DFT results

According to OFR2, ScHf2N3 [P-3m1] (remark: doubtful: it includes the strain energy of another functional's geometry) has a ΔHf of -2.10 eV/atom. At the vdW-DF2 level, Zr3Au2Al [Fd-3m] (remark: doubtful: it includes the strain energy of another functional's geometry) shows a ΔHf of -0.36 eV/atom. According to GGA-PBEsol, a neutral V_{Ga} center (next to 3 As and 1 Sb) in Ga4PAs2Sb [#6] (32-atom supercell, referenced to the pure elements) (remark: doubtful) has a formation enthalpy of 2.05 eV. At the r²SCAN level, a Br_{S} center (5-fold site) in CsLiMgS2 [#12] (1 out of 12) shows a length of lattice vector a of 13.45 Å, a unit-cell parameter b of 4.165 Å, a lattice parameter c of 10.49 Å, a doped-site bond distance d_avg, averaged over the 5 nearest neighbours of 2.704 Å and a ΔV_atom/V_atom of 2.015 %. According to r²SCAN, a Fe2Co(11-20) slab [#187] (t_film = 6.1 Å) (remark: doubtful: the reference from which the result counts may be unsound) has a γ_surf of -0.66 J/m2. At the GGA-PBEsol level, an Ag_{Ru} center in VRuCoNi [#47] (dopant: Ag, 12.5%) shows a density of states within about 0.4 eV of the Fermi energy of 0.928 states/eV per atom, a spin polarization ratio near the Fermi energy of -4.98 %, a M_tot per cell of 3.791 Bohr magnetons and a largest on-site spin moment of 0.534 Bohr magnetons. At the r²SCAN level, BaSi2 (barium disilicide) [#191] shows a density of states within about 0.4 eV of the Fermi energy of 0.520 states/eV per atom. According to LDA, a Ta2NbWC2(11-20) slab [#156] (t_film = 7.7 Å) (remark: doubtful: it includes the strain energy of another functional's geometry) has a γ_surf of 3.92 J/m2. At the GGA-PBEsol level, a Fe_{V} center in zircon-type scandium vanadate (dopant: Fe, 12.5%) shows a M_tot per cell of 3 Bohr magnetons and a largest on-site spin moment of 1.984 Bohr magnetons. According to r²SCAN, Zr4Co3NiBi4 [#215] has a mean atomic volume of 19.8 Å³/atom. At the rVV10 level, a two-dimensional structure of Sb4S2SeTe3 [#8] (3-layer slab) (remark: doubtful) shows a work function of 6.12 eV. According to HSE, a Zn_{Si} center (site 1 of 3) in open-framework silicon (Si24) [#63] (1 out of 60) (remark: doubtful: the moment doesn't fit the electron count, so bands are partly filled on this k-mesh) has a calculated largest energy gap near the Fermi level of 0.367 eV, a calculated HOMO-LUMO gap of 0.000 eV, a M_tot per cell of 1.5 Bohr magnetons and a largest on-site spin moment of 0.236 Bohr magnetons. When undoped Si (orthorhombic o-Si24 (CAS zeolite type), Cmcm) is measured, the band gap is 1.3 eV (quasidirect, approximate).